First-principles data

monoclinic O1 Se1 Zn2 (P2<sub>1</sub>), NM calculation; r²SCAN+rVV10; enthalpy of formation: -1.15 eV/atom
Mg3SeS2 (Cc); r²SCAN; enthalpy of formation: -1.58 eV/atom
triclinic Ba1 Rh2 S6 Si1 (P1); r²SCAN; enthalpy of formation: -1.04 eV/atom
tetragonal Fe2 Rh1 Ru3 Sn2 (P-4m2); r²SCAN; enthalpy of formation: -0.20 eV/atom
triclinic Au2 C1 Mo1 O6 (P-1); r²SCAN+rVV10; enthalpy of formation: -1.18 eV/atom
orthorhombic Cu2 Mn3 Te4 (Pbcn); r²SCAN; enthalpy of formation: -0.36 eV/atom
tetragonal Ag1 As1 In2 Te2 (I-4m2); r²SCAN+rVV10; enthalpy of formation: -0.33 eV/atom
gaspéite (nickel(II) carbonate); r²SCAN+U; enthalpy of formation: -1.51 eV/atom [expt.: formation enthalpy = -694.5 kJ/mol (298.15 K)]